Simulation summary

| formula | symmetry | case | method | remark | result |
|---|---|---|---|---|---|
| Mg2OSe | Pmmn | O vacancy | r2SCAN with HSE06 band edges | further charges may be stable | E_ZPL (hole capture, initial charge 0) 1.85 eV; d_FC (hole capture, initial charge state 0) 0.85 eV; mean phonon energy ħω for hole capture at q = 0 44 meV; lower bound to the Huang-Rhys S factor for hole capture at a centre in charge state 0 19.3; crossing-point barrier for nonradiative multiphonon hole capture by the center in charge state 0 0.30 eV; PL band maximum ħω_max for radiative capture of a VBM hole in charge state 0 1.00 eV |
| pentavanadium octasulfide (11-1) surface | C2/m | S-terminated, with S and V beneath, from the bulk band edges | HSE | - | CBM depth below vacuum 5.16 eV |
| diamond cubic Si | Fd-3m | Ce on Si's site | r2SCAN with HSE06 band edges | - | unpaired-spin count for q = +1 1; unpaired-spin count for q = 0 2; unpaired-spin count for q = -1 1 |
| hexagonal gallium telluride | P63/mmc | point defect F_Te | HSE | - | charge-state transition level (+1/0) referenced to the VBM 0.20 eV; charge-state transition level (+1/0) under the CBM 0.69 eV; charge-state transition level (0/−1) referenced to the VBM 0.26 eV; charge-state transition level (0/−1) under the CBM 0.64 eV |
| Ba2YbReO6 | Fm-3m | - | r²SCAN | - | shortest Re–O bond length 1.95 Å; shortest Yb–O bond length 2.22 Å; shortest Ba–O bond length 2.95 Å |
| Cu2CdGeSe2S2 | C2 | point defect N_S, in the growth environment that most promotes this defect | r2SCAN with HSE06 band edges | - | formation energy at the VBM for charge state 0 3.08 eV; formation energy at the VBM for charge state -1 3.16 eV |
| MnPdTe4 | C2/m | - | r2SCAN+rVV10 | - | theoretical monolayer band gap 0.00 eV |
| beta-silicon nitride | - | nearest-neighbor O_N–Hf_Si pair | r²SCAN | - | E_b for (Hf_Si-O_N)• from Hf_Si× + O_N• (energy released on pairing) 0.70 eV |
| ordered Ga0.5Al0.5Sb | P-4m2 | point defect Si_Ga | r2SCAN+rVV10 with HSE06 band edges | - | charge-state transition level (+1/0) referenced to the VBM 1.09 eV; charge-state transition level (+1/0) under the CBM 0.01 eV |
| β-NaFeO2-type magnesium silicon nitride | - | point defect V_Si, in the growth environment that most promotes this defect | r2SCAN with HSE06 band edges | - | ΔH_f (E_F = E_VBM + E_g/2) 8.45 eV |
| SbS2 | C2/m | - | HSE | - | theoretical monolayer band gap 2.15 eV |
| SrPd2GaAl (100) surface | P4/nmm | SrPd2GaAl-terminated, with SrPd2GaAl beneath | r²SCAN | - | outward shift δz of outer Sr atoms with respect to mid-slab 0.00 Å; outward shift δz of outer Ga atoms with respect to mid-slab -0.03 Å; outward shift δz of outer Al atoms with respect to mid-slab 0.02 Å |
| lead bromide iodide | Pnma | point defect Te_I | r2SCAN+rVV10 with HSE06 band edges | further charges may be stable | ZPL position for electron capture by a center of charge 0 2.14 eV; Franck–Condon relaxation energy on electron trapping by the 0 charge state 0.64 eV; avg. phonon energy (e⁻ capture at q = 0) 10 meV; HR factor S, lower limit (e⁻ capture, charge state 0) 64.0; classical activation energy for non-radiative electron capture by a centre of charge 0 0.87 eV; emission maximum assuming radiative electron capture by a center of charge 0 1.50 eV |
| bismuth oxyselenide (101) surface | I4/mmm | Bi-terminated, with O beneath | r²SCAN | - | outward shift δz of outer Bi atoms with respect to mid-slab -0.17 Å |
| bismuth scandate | C2/c | point defect Bi_Sc, 4c site (0.25, 0.25, 0) | HSE | further charges may be stable | charge-state transition level (+2/0) referenced to the VBM 1.79 eV; charge-state transition level (+2/0) under the CBM 2.10 eV |
| alpha-BaAl2Ge2 (001) surface | - | Ba-terminated, with Ge beneath | r²SCAN | - | outward shift δz of outer Ba atoms with respect to mid-slab -0.09 Å |
| Pr3Ag4Sn4 (100) surface | Immm | Pr3Ag4Sn4-terminated, with Pr3Ag4Sn4 beneath | r²SCAN | - | workfunction 3.94 eV |
| Mg3V2O8 | R-3m | Cl on O's site, site 18h at 0.15 0.85 0.58 | r2SCAN with HSE06 band edges | - | emission FWHM at 300 K for hole capture in charge state 0 0.68 eV |
| CdSnSbP | Cc | point defect V_P, in the growth environment that most promotes this defect | r2SCAN+rVV10 with HSE06 band edges | further charges may be stable | formation energy at the VBM for charge state 0 1.42 eV; formation energy at the VBM for charge state -1 1.49 eV |
| CuC4N2H4Cl2 (100) surface | C2/m | terminated by 2 H, with Cl beneath, from the bulk band edges | HSE | - | ionization potential (IP) 7.02 eV |
| Pd(SO4)2 (100) surface | C2/m | O-terminated, with S, O and 2 O beneath | r2SCAN+rVV10 | - | outward shift δz of outer O atoms with respect to mid-slab 0.04 Å |
| FeRh4Si2 (0001) surface | R-3m | Rh-terminated, with Si beneath | r²SCAN | - | γ_surf 1.85 J/m² |
| Sr3Ga4O9 (100) surface | P-1 | O-terminated, with Sr beneath | r²SCAN | - | occupied surface-state energy relative to the VBM 0.24 eV; scalar surface stress ½ Tr f (positive if tensile) 0.3 N/m |
| monoclinic hafnium oxide | - | nearest-neighbor Sc_Hf–Sc_Hf pair | r²SCAN | the host may rearrange around Sc_Hf–Sc_Hf(+1) | charge-state transition level (+1/0) referenced to the VBM -0.04 eV |
| MgV2O4 (110) surface | I41/a | terminated by half a layer of Mg, with V2O4, pattern: 1 of 2 that end so beneath | r2SCAN+U | - | theoretical E_g,surf 1.23 eV |
| Sr6Y2Al4O15 | C2 | point defect H_i, in the growth environment that most promotes this defect | r2SCAN with HSE06 band edges | - | ΔH_f (E_F = E_VBM + E_g/2) 0.59 eV |
| Sr8Mn2FeN8 (100) surface | C2/m | SrN-terminated, with Fe beneath | r²SCAN | - | workfunction 2.28 eV |
| Ba4HfO6 (01-12) surface | R-3c | O-terminated, with Ba and HfO beneath, from the bulk band edges | HSE | - | CBM depth below vacuum 0.68 eV |
| Mg3Sn2O7 (100) surface | Cmc21 | O-terminated, with Mg beneath, from the bulk band edges | HSE | - | ionization potential (IP) 7.76 eV |
| Zr6FeSb2 | P-62m | neutral Fe vacancy, Fe-rich | r²SCAN | - | formation enthalpy 0.95 eV |
| Sc2GeS4 (100) surface | Pnma | S-terminated, with Ge beneath | r²SCAN | - | γ_surf 0.38 J/m² |
| K4Er3ScO8 | R-3m | point defect V_K, 3a site at (0, 0, 0) | r2SCAN with HSE06 band edges | further charges may be stable | free-to-bound emission linewidth at 300 K (electron capture in charge state 0) 0.64 eV |